Simulation summary

When N_O in a-InGaZnO₄ (cooling rate 3 K/ps) (on a threefold-coordinated O site with Ga neighbors at 1.89, 1.89 and 1.92 Å in the pristine host) is calculated with HSE06 (relaxed in HSE06) (remark: a learned potential made the glass; not checked against measurements, and a related check on crystals missed; the RPA puts such levels lower in energy; one site in one model; includes a lasting rearrangement of the glass), the (+/-) transition level below the conduction band is 0.83 eV.